First-principles data

Mn2GaB6 (space group R-3m), in the unit cell of Al2GaB6 by r2SCAN meta-GGA (remark: without LO-TO splitting) → highest-frequency Γ mode without LO–TO splitting 873 cm⁻¹
ScSe (space group P63mc) by SevenNet-0 (machine-learned potential) (remark: doubtful: it relaxed to a cell whose proportions differ from the given one's by over 8%) → E_form -1.2 eV atom⁻¹
MgLaNi2Ge2 (space group P-3m1) by HSE06 hybrid DFT → calculated band gap E_g 0.0 eV
RbNaMg2As2 (space group P4mm) by OFR2 → E_form -0.7 eV atom⁻¹
KLi2AsS4 (space group I-42m) by HSE06 hybrid DFT → calculated E_g^dir 3.041 eV
BaPtGa (space group P-6m2) by BLYP → elastic tensor component C13 32.62 GPa, elastic tensor component C33 60.83 GPa, elastic tensor component C44 13.52 GPa, VRH Poisson's ratio 0.387, longitudinal acoustic velocity (polycrystalline average) 2.904 km/s, transverse elastic wave velocity in the polycrystal 1.245 km/s
zincblende CdS (space group F-43m), uniaxial [001] strain of +0.5% by r2SCAN50 → calculated E_g^dir 4.581 eV [experimental value: unstrained CdS (β, zincblende, F-43m): band gap = 2.5 eV]
Ni2PbO4 (space group Fd-3m) by SevenNet-l3i5 (machine-learned potential) → min. optical phonon freq. at Γ (imag. as negative) 83.34 cm⁻¹
Zr4CuGaC2 (space group P-6m2) by HSE06 hybrid DFT → DOS within ~0.2 eV of E_F 0.407 states/eV per atom
InGa4As5 (space group Imm2) by optB88-vdW (remark: doubtful: it includes the strain energy of another functional's geometry) → E_form -0.3 eV atom⁻¹
SnSe (space group P3m1), +2.4% equibiaxial strain in (0001) by r2SCAN+rVV10 → a 4.015 Å, c-axis lattice parameter 4.452 Å, mass per unit volume 5.282 g/cm3, average nearest-neighbour interatomic distance 2.769 Å, shortest Sn–X distance (X in the first shell) 2.769 Å, longest Sn–neighbour distance in the first coordination sphere 2.769 Å [experimental value: unstrained SnSe (Pnma): density = 6.18 g/cm³ (theoretical (fully dense) density)]
ZrSn2S5Se (space group P3m1), +0.8% equibiaxial strain in (0001) by HSE06+D3(BJ) (remark: without LO-TO splitting) → highest-frequency Γ mode without LO–TO splitting 364 cm⁻¹
SnSi5C6 (space group Pmm2) by GFN1-xTB (tight binding) (remark: without LO-TO splitting) → highest-frequency Γ mode without LO–TO splitting 873 cm⁻¹
CsSbO2 (space group C2/c) by LAK → calculated E_g^dir 2.815 eV
SrCaRuH6 (space group F-43m) by DFT-LDA → E_form -0.8 eV atom⁻¹
SnGe7C4 (space group P3m1) by r2SCAN meta-GGA → mass per unit volume 5.857 g/cm3, average nearest-neighbour interatomic distance 2.089 Å, a 3.523 Å, c-axis lattice parameter 17.81 Å, average distance from the C site to its 4 nearest neighbors 2.111 Å